the gas-phase ion-pair formation e⁻ + TeOF3 → TeOF2⁺ + F⁻ + e⁻ | r²SCAN-D4//ωB97X-D3(BJ) (remark: not checked against measurements) | thermodynamic threshold energy at 0 K: 9.75 eV
surface step AlH(CH3)2* + RuCl4* → AlH(CH3)2Cl* + RuCl3* on the aluminum-terminated (100) face of RuAl | harmonic transition-state theory on optB88-vdW//rev-vdW-DF2 (remark: the same calculation in rev-vdW-DF2 missed its lab check on barriers; a bond is so stretched that an adsorbate may be little more than its pieces) | log10 of the reverse rate constant in s⁻¹ at 300 °C, per site at unit coverages: 5.2
nitrogen adatom layer on the CoSi2(110) surface exposing both cobalt and silicon, 1.21 nm² of surface per periodic cell | rev-vdW-DF2 (remark: lies above a mixture of thinner and denser layers in rev-vdW-DF2) | electron work function at a surface coverage of 2.5 nm⁻²: 5.13 eV | mean Bader partial charge summed over each adsorbate, at 2.5 adsorbates per square nanometer: -1.94 e
amorphous InGaZnO4 (a-InGaZnO4), In atom (bonded to 4 O and 1 H; to 5 O without the defect; 1.88 Å from the defect) at an O vacancy holding one H (charge +1; as H on metal; the missing O was bonded to 2 In and 1 Zn; nearest metals In at 2.1 Å, In at 2.1 Å, Zn at 2.3 Å, Ga at 2.9 Å and Zn at 3.1 Å) | LAK on r²SCAN geometries (remark: such values missed their lab check, which had only other elements; a learned potential made the glass; the structure isn't a minimum in HSE06) | ¹¹⁵In NMR quadrupolar coupling parameter C_Q: 279 MHz
gas-phase reaction BCl2(OtBu) → BCl(OtBu) + Cl | a collision-limit estimate on r²SCAN-D4//PBE0-D3(BJ) (remark: not checked against measurements) | log10(k∞,max/s⁻¹) at 200 °C: -35.2 | log10(k∞,max/s⁻¹) at 300 °C: -26.0 | log10(k∞,max/s⁻¹) at 400 °C: -19.6
bare (110) face of NiAl, Mo(CO)6 adsorbed, cell footprint 0.92 nm² | optB88-vdW//r²SCAN+rVV10 (remark: not checked against measurements) | E_ads of the molecule (negative = bound): -0.39 eV
aqueous-phase scission of the tungsten–oxygen bond in WO2(OH)-OWO2OH (a molecular model for WO3) by the OH⁻ ion, 1 M etchant, +3 explicit H2O, hydrolytic cleavage | ωB97M-V/SMD//B3LYP-D4 (remark: this method missed its lab check; the metal has fewer neighbors than in many solids, so may react far more easily than its film; the metal may hold too few waters; ωB97M-V's barriers on metals are below measured ones; forms with a further bridge, which can be much lower, were left out) | ΔE‡_elec(gas) contribution to ΔG‡ (25 °C): 4.0 kJ/mol | ΔΔG‡_solv (continuum model, 25 °C): 54.0 kJ/mol | zero-point correction to the Gibbs free energy barrier at 25 °C: -8.3 kJ/mol | thermal enthalpy term ΔH‡_therm of the Gibbs energy of activation at 25 °C: -2.9 kJ/mol | ΔG‡ − ΔH‡ at 25 °C (entropic term, −TΔS‡): 3.9 kJ/mol
gas-phase reaction Cr(CO)5(PMe3) → Cr(CO)4(PMe3) + CO | a collision-limit estimate on ωB97M(2)//PBE0-D3(BJ) (remark: not checked against measurements) | log10(k∞,max/s⁻¹) at 200 °C: -3.4 | log10(k∞,max/s⁻¹) at 300 °C: 0.3 | log10(k∞,max/s⁻¹) at 400 °C: 2.9
gas-phase reaction ZnEt2(NCMe) → ZnEt2 + MeCN, NCMe: acetonitrile | PBE0-D3(BJ) (remark: not checked against measurements; a ligand is only loosely held) | bond dissociation enthalpy, ΔH_298: 17.5 kJ/mol | reaction entropy ΔSr (298 K, 1 bar): 113 J/(mol K)
perovskite SrHfO3 with 1 substitutional Ca_Hf and 1 V_O in 8 formula units, minimum-energy configuration among those sampled, fully optimized, P1 symmetry, a ≤ b ≤ c in pseudocubic notation | PBEsol (remark: the same calculation in r2SCAN+rVV10 missed its lab check; the cell is polar, so this may be a frozen ferroelectric's response) | a-axis soft-mode frequency: 41 cm⁻¹ | soft-mode frequency along the b axis: 53 cm⁻¹ | frequency of the soft mode polarized along c: 194 cm⁻¹ | soft-mode fraction of the ionic dielectric tensor component ε_ion,aa: 0.27 | proportion of the ionic dielectric response along b arising from the soft phonon: 0.09 | c-axis soft-mode contribution normalized to the c-axis ionic dielectric constant: 0.11
α-quartz SiO2 in P3221, silicon–oxygen divacancy, overall spin moment 0 μB when the defect charge is +2, 1 μB when it is +1, metastable arrangement when it is +2 | DD-r²SCAN (remark: a lower electronic state was found; it has rearranged away from the named sites; one charge is never the lowest (negative U); an unsure charge correction; such values missed their lab check) | relaxation energy in charge state +2, from the equilibrium geometry of charge state +1: 4.28 eV | relaxation energy in charge state +1, from the equilibrium geometry of charge state +2: 4.06 eV
aq. H2O2 oxidation of Si(GeH3)2F-GeH3 (Si-Ge bond, SiGe cluster model), stepwise oxidative pathway, 1 M etchant, 3 added explicit waters | ωB97M-V/SMD//B3LYP-D4 (remark: this method missed its lab check; in ωB97M-V/SMD it lies below a neighboring minimum, so is no barrier from that side) | ΔG at 25 °C from the separated reactants to the first transition state (Si–O bond formation with hydrogen transfer): 46.8 kJ/mol
Cu2Al3 in P-3m1, (11-20) top surface, current along [0001], single crystal with fully diffuse surfaces | r²SCAN + a Boltzmann size-effect model (remark: not checked against measurements; its bulk resistivity comes from a calculation that missed its lab check) | film resistivity ρ at t = 5 nm, T = 295 K: 22.9 micro-ohm cm | film resistivity ρ at t = 10 nm, T = 295 K: 15.9 micro-ohm cm | film resistivity ρ at t = 20 nm, T = 295 K: 11.9 micro-ohm cm
nitrided SiO2 film on the Si(001) substrate, Si atom (bonded to 1 O at 1.63 Å, 1 F at 1.64 Å and 2 Si at 2.33 to 2.34 Å; bonded to the added F; 1.3 Å into the Si from the interface) at a regular Si-Si bond with added 2 F (charge 0; 1.3 Å into the Si from the interface) in a stack | r²SCAN ΔSCF on HSE06 geometries (remark: atoms' shifts narrowly missed their lab check; one small model of the interface; the frozen core made Si's shifts 12% too large in test molecules) | Si 2p core-level shift relative to the same atom in the defect-free structure: 1.06 eV
AlN(0001), with NH2 on three in four of the top Al atoms and NH3 on the rest, F atom (bonded to Al of the surface; accepting an H bond from N) of reacted XeF2 (split into Xe (with no bond to the surface), F (with no bond to the surface) and F (on Al)), coverage 1.00 per nm² | HSE06 ΔSCF on r²SCAN+rVV10 geometries (remark: its lab check passed, but had no case like this; the slab has an unscreened polarization field; the slab's own field lowers the top's lines by roughly 0.55 eV against the substrate's; other products may be lower) | F 1s XPS peak position on a binding-energy scale zeroed at the adsorbate-free surface's vacuum level and calibrated with one measured line: 688.66 eV
ordered Hf0.5Zr0.5O2 in Pc, zirconium–oxygen divacancy, polar orthorhombic phase, Hf and Zr in alternate (001) planes, charge -3, spin 1/2, on the O site with 1 Hf and 2 Zr at a mean 2.11 Å, about C1 symmetry, nucleus: O with 1 Zr at 1.92 Å and 1 Hf at 2.00 Å, 4.85 Å from the atom with the most spin | HSE06 | smallest-magnitude principal value of the ¹⁷O hyperfine tensor: -7.93 MHz | intermediate-magnitude principal value of the ¹⁷O hyperfine tensor: -8.08 MHz | oxygen-17 hyperfine interaction tensor eigenvalue farthest from zero: -12.1 MHz | core-polarization contribution to the ¹⁷O isotropic hyperfine coupling constant: 0.89 MHz
monoclinic HfO2(001) on amorphous SiO2, Hf atom (bonded to 7 O at 1.94 to 2.65 Å; 0.6 Å into the monoclinic HfO2 from the interface) in a stack | PBEsol ΔSCF on HSE06 geometries (remark: atoms' shifts narrowly missed their lab check; one small model of the interface; the frozen core made Hf's shifts 21% too large in test molecules) | Hf 4f core-level shift relative to the mean binding energy inside the monoclinic HfO2: 0.13 eV | initial-state part of the Hf 4f shift (relative to the mean line inside the monoclinic HfO2): -0.02 eV | final-state (screening) part of the Hf 4f shift (relative to the mean line inside the monoclinic HfO2): 0.15 eV
amorphous multicomponent oxide with In, Ga and Zn cations in a mole ratio of 1:1:2, Zn atom (bonded to 4 O; 4.00 Å from the defect) at an O vacancy holding two H (charge 0; as two H on metals; the missing O was bonded to 2 In and 2 Zn; nearest metals Zn at 1.8 Å, In at 2.2 Å, In at 2.4 Å, Zn at 3.0 Å and Ga at 3.4 Å) | r²SCAN (remark: such values missed their lab check; a learned potential made the glass) | ⁶⁷Zn quadrupolar coupling constant C_Q: -7.0 MHz | electric field gradient asymmetry parameter: 0.36
F in place of one W atom 1.5 Å below the W(100) surface, F relaxes off the site | BEEF-vdW on rescaled rev-vdW-DF2 geometries (remark: the same calculation in rev-vdW-DF2 missed its lab check on pure metals; metastable, as a structure with a displaced host atom lies over 1 eV lower) | substitution energy of F for W (F referenced to gas-phase HF minus ½ H2, W to solid W): 4.55 eV | E_seg (vs. equivalent site 4.6 Å deep, negative when this site is preferred): -0.66 eV
F-for-O substitution in amorphous Ga-Zn oxide with 1 Ga to every 2 Zn, O site originally coordinated by four Zn atoms at 1.96, 1.97, 1.99 and 2.00 Å | DD-PBE0 (remark: a learned potential made the glass; not checked against measurements; one site in one model) | Ec − ε(-/+): 0.11 eV
SiH2(NH2)(NHSiH3) + H2O → SiH2(OH)(NH2) + SiH3(NH2) (in water), undissociated species, c = 1 mol/L, pure H2O as implicit solvent only | DLPNO-CCSD(T)/CBS//B3LYP-D4 plus ωB97M-V/SMD solvation (remark: checked against only a few measurements) | ΔrG(25 °C): -37.4 kJ/mol
0.5 ML O(3-fold hollow)/Mo(110)-(2×1), surface Mo atom (bonded to 2 O and 10 Mo, and to N of the adsorbate; 1.0 Å below the adsorbate-free surface's top heavy atom) beside the adsorbed product of the step SiMe3(NMe2) → SiMe3* + NMe2*, areal coverage of 0.89 per square nanometer | PBEsol ΔSCF on r²SCAN+rVV10 geometries (remark: its lab check passed, but had no case like this; the product may have lower forms) | Mo 3d5/2 XPS peak position on a Fermi-referenced binding-energy scale calibrated with one measured line: 228.26 eV | Mo 3d5/2 core-level shift with respect to the substrate line: 0.36 eV
alpha-Al2O3 in R-3c, Zr on Al's site next to interstitial H, charge -2, C3 symmetry, atom: the defect's H, with 1 Al and 1 Zr as neighbours | r²SCAN | Al–H–Zr bond angle: 180 °
unsupported GaN(110) film (NaCl structure, Fm-3m, 16 cation layers), bare surfaces | r²SCAN+rVV10 (remark: not checked against measurements) | layer-resolved ECoN averaged over both slab faces, cation layer 7 from the surface: 6.0 | layer-resolved ECoN averaged over both slab faces, cation layer 8 from the surface: 6.0
Ga–P oxidation by HO2⁻(aq) in GaP modeled as the Ga(OH)2(H2O)-PH2 cluster, stepwise oxidative pathway, 1 M etchant, 3 added explicit waters | PBE0-D3(BJ)/SMD//B3LYP-D4 (remark: this method missed its lab check; includes the metal's uptake of water; the metal may hold too few waters) | Gibbs free energy change from the separated reactants to the product complex at 25 °C: -384.1 kJ/mol
gas-phase dissociative attachment (e + GaH2(PH3) → PH3 + GaH2⁻) | B2GP-PLYP-D3(BJ)//ωB97X-D3(BJ) (remark: not checked against measurements) | thermodynamic threshold energy at 0 K: -0.57 eV
GaAs, gallium vacancy next to germanium substituting for gallium, in the lowest-lying minimum on its diffusion path | PBEsol (remark: the same calculation in r2SCAN missed its lab check) | relaxation volume for q = -2, EF at the VBM: -19.5 Å^3 | ΔV_rel (q = -2, EF = EC): -53.7 Å^3
InP, carbon substituting for indium, charge state +1 | r²SCAN | onsite force constant Φii of the carbon atom along any direction: 10.5 eV/Å²
Si, chromium in an interstitial position next to an aluminum substitutional, charge 0, spin 5/2, about C3v symmetry, nucleus: Cr with 9 Si at 2.50 to 2.77 Å and 1 Al at 2.51 Å, part of the defect and with the most spin | HSE06 (remark: transition-metal guests' couplings missed their lab check; the orbital term is left out, and may be large) | ⁵³Cr hyperfine tensor eigenvalue with the smallest absolute value: 17.5 MHz | intermediate-magnitude principal HFCC Aii(⁵³Cr): 17.6 MHz | ⁵³Cr A-tensor principal component of largest magnitude: 17.6 MHz | core-electron part of the ⁵³Cr isotropic HFCC: 42.6 MHz
an O vacancy near the interface of Si4O5N2 on Si(001), 1.3 Å into the amorphous Si4O5N2 from interface 2, at a site bonded to 2 Si | HISS (remark: one site in one model; a metastable level in HSE06; the same calculation in HSE06 missed its lab check) | ε(+2/+1) − E_VBM, Si: 0.12 eV
a 5-layer stack of WSe2 in AbA BaB AcA CaC AcA stacking, sites lettered from the bottom, anions in capitals | r²SCAN+rVV10 (remark: not checked against measurements) | Eb per interface: 22.37 meV Å⁻² | out-of-plane potential difference (top minus bottom, in vacuum): -48.5 mV | out-of-plane 2D polarisation (positive upwards): -0.429 pC/m
monoclinic (P21/c) ZrO2 with Si on 12.5% of the cation sites, with the dopants filling adjacent cation planes in turn, normal to the polar phase's c axis, stress-free, Zr28Si4O64 cell | r²SCAN (remark: not checked against measurements; the monoclinic phase is strongly distorted) | ⟨ε∞⟩: 4.66